Simulation summary

O12Sr9Y2 (space group P-3m1, no. 164) | r²SCAN+rVV10 | E_form -3.23 eV per atom
BaNb3VO6 (space group Pmmm) | r²SCAN | V/N 12.6 Å³/atom